Computed values

[r²SCAN+rVV10] free-standing porous h-BN monolayer (one six-atom ring missing, 6 edge atoms capped with one H each) interacting with a single H2S molecule, at the penetration transition state: distance between the closest pair of molecule S and sheet H atoms = 2.18 angstrom, longest S-H bond length in the molecule = 1.344 Å, pore dilation (average lateral displacement of the closest sheet atoms away from the guest species) = 0.24 angstrom, max. atomic displacement (sheet) = 1.89 angstrom, ΔE_def of the membrane = 1.43 eV, total magnetization = 0.00 μ_B